1. MgPd6In (I4mm): r2SCAN meta-GGA mean Bader basin volume (Mg) 5.4 Å³, mean Bader basin volume (Pd) 17.5 Å³, mean Bader basin volume (In) 14.5 Å³
2. C20H24N4O8 (P-1): r2SCAN+rVV10 mean Bader basin volume (C) 8.9 Å³, mean Bader basin volume (H) 4.8 Å³, mean Bader basin volume (O) 17.9 Å³, mean Bader basin volume (N) 14.2 Å³